We ran ωB97M-V//ωB97X-D3(BJ) on the gas-phase dissociation FeCp(SiH3)(CO)2⁺ → FeCp(SiH3)(CO) + CO⁺ (remark: not checked against measurements; the double hybrid and the other functionals disagree) and found that its energy change on dissociation at 0 K is 8.44 eV.
We ran r2SCAN+rVV10 on ZrCp2Cl2 adsorbed on hydroxylated α-Al2O3(0001), with 15.3 bridging OH per nm² (non-dissociative adsorption, θ = 0.73 nm⁻²) (remark: not checked against measurements) and found that its adsorption energy, defined as E(adsorbate/surface) − E(surface) − E(free adsorbate) is -1.02 eV.
We ran ωB97M-V//ωB97X-D3(BJ) on gaseous GaMe(hfac) (name: (hexafluoroacetylacetonato)(methyl)gallium) (remark: a ground state's spin is unsure) and found that its anion energy change on optimisation from the neutral molecule's geometry is -0.81 eV.
We ran GGA-PBEsol on pseudomorphic Fe on Pt(100) (remark: the same calculation in r2SCAN+rVV10 missed its lab check on wetting) and found that its differential formation energy per atom of monolayer 1, unstrained bulk metal reference (wetting if negative) is 0.10 eV, its layer 2 addition energy per atom, relative to the equilibrium bulk metal is 0.11 eV, its layer 3 addition energy per atom, relative to the equilibrium bulk metal is -0.03 eV, its surface energy change Δγ at 1 ML, with the film metal referenced to its bulk is 0.21 J m-2, its adsorption energy per atom of the first monolayer, free-atom reference (positive = exothermic) is 5.56 eV and its burial energy per atom of the first monolayer, below the substrate's top layer is -0.85 eV.
We ran RPBE-D3(0) on r2SCAN+rVV10 geometries on one F atom on free-standing graphene with a six-atom hole (one ring) whose 6 rim atoms each carry one H (remark: r2SCAN+rVV10 missed the one such barrier measured; the top is no saddle, but the path's highest minimum; only between two bound sites, not for getting free; partly strain, at r2SCAN+rVV10's lattice constant) and found that its energy barrier for passing through the sheet from the landing site is 0.00 eV.
When the aqueous ligand substitution [Si(H2SiO4)(OH)3]⁻ + H4SiO4 → [Si(H2SiO4)(H3SiO4)(OH)2]⁻ + H2O (ligand, in any protonation state: silicate) is calculated with ωB97M-V/SMD//B3LYP-D4 with 12 explicit outer waters (remark: not checked against measurements, and ωB97M-V/SMD's mean absolute error on binding constants is 1.8 log units), the log K at 25 °C is 3.9 and the standard reaction free energy ΔG° at 25 °C is -22.4 kJ mol⁻¹.
We ran optB88-vdW//rev-vdW-DF2 on SiI3N(CH3)2(ads) on Mo5Si3(110) with Si termination (remark: the same calculation in rev-vdW-DF2 missed its lab check) and found that its energy of adsorption (negative = exothermic) is -1.12 eV and its formation energy with respect to gaseous CH4, NH3, SiH4, HI and H2 is -1.89 eV.
We ran HSE06 on r2SCAN geometries on an In atom (bonded to 5 O; 3.93 Å from the defect) at an O vacancy holding two H (charge +2; as one H on metal and a hydroxyl; the missing O was bonded to 2 In, 1 Ga and 1 Zn; nearest metals In at 2.1 Å, Zn at 2.2 Å, In at 2.2 Å, Ga at 2.4 Å and Ga at 3.7 Å) in a-In–Ga–Zn–O with cation ratio In:Ga:Zn = 10:1:1 (remark: such values missed their lab check, which had only other elements; a learned potential made the glass) and found that its ¹¹⁵In quadrupolar coupling constant C_Q is 193 MHz.
When the ledge along [1-11] on the (110)-oriented surface of WSi2 (tungsten silicide) (C11b structure, unreconstructed, one layer high, from the vicinal (3 2 -1) surface with terraces 9.8 Å wide, lowest-energy edge termination in PBEsol at midway chemical potentials, whose least coordinated atom is Si with 5 neighbours, stoichiometric) is calculated with r2SCAN+rVV10 on rescaled PBEsol geometries (remark: this method missed its lab check), the ledge formation energy per edge repeat unit is 386 meV and the E_step per unit length is 85.5 meV/Å.
We ran optB88-vdW//r2SCAN+rVV10 on bis(ethylcyclopentadienyl)ruthenium adsorbed on a full inhibitor layer of isopropanol (bound by iPrOH → C3H7O* + ½ H2; 3.8 per nm²), less one molecule per cell, on pristine Ru(0001) (lateral cell area: 1.57 nm²) (remark: not checked against measurements) and found that its molecular adsorption energy (negative if bound) is -0.73 eV.
When Sn on Hf's site next to interstitial N in monoclinic HfO2 (P21/c) (charge +2, C1 symmetry) is calculated with HSE06 at r2SCAN's lattice, the mean separation of the defect's nitrogen atom from 2 neighbouring oxygen atoms is 1.347 Å.
We ran LC-ωPBE on a Si dangling bond (three C back-bonds) near the nitrided SiO2/4H-SiC(0001) and (000-1) interfaces (0.7 Å into the 4H-SiC from interface 1, the Si face, (0001), of 4H-SiC against nitrided SiO2, total charge 0, reaction: Si• + HF → Si-F + H) (remark: one path at one site in one model; the products have a lower arrangement; not checked against measurements) and found that its reverse activation energy is 1.12 eV.
When Ni at the coincidence interface of Cu(111) with Ti-terminated TiN(111) (one solute atom per 0.66 nm², matched at 4:3 surface cells, rotated by 30°, TiN strained by -2.4% and -2.4%) is calculated with r²SCAN (remark: this method missed its lab check; an idealized interface, with no sites tried inside the TiN; the conductor would break within itself first), the Rice-Wang embrittlement energy per solute atom, signed negative for embrittlers and positive for cohesion enhancers, solute ending up on the TiN fracture surface is 0.49 eV and the shift in the work of separation per unit interface area due to segregation, for cleavage leaving the solute on TiN is 0.12 J m-2.
When the reaction Si-CH3 + H2 → Si-H + CH4 of one molecule with one Si-CH3 bond in Si27C18O45H54 model of organosilicate glass (SiCOH) with a methyl-to-silicon ratio of 2:3 (minimum over the sampled bonds of this type) is calculated with rev-vdW-DF2 on r2SCAN+rVV10 geometries (remark: the same calculation in r2SCAN+rVV10 missed its lab check on reaction energies; the glass is a bond-switching model), the energy of reaction (referenced to the free gas and pristine glass, with the byproduct desorbed to the gas phase, negative when favorable) is -0.18 eV.
When the reaction OH* + EtOH → OEt* + H2O (EtOH = ethanol) on amorphous SiO2 with 4.1 OH per nm² (1.45 nm² cell) is calculated with r2SCAN+rVV10 (remark: not checked against measurements; one patch of a glass that a learned potential made; the gaseous product is hardly bound there; the slab has a lower form), the reaction energy to the adsorbed products, relative to the separated reactants is -0.18 eV.
When interstitial molybdenum in AlSb (aluminum antimonide) (F-43m) is calculated with DD-RSH-CAM (remark: a lower state may be missing; this method missed its lab check on levels), the emission bandwidth at 300 K for electron capture by a center of charge +1 is 0.21 eV.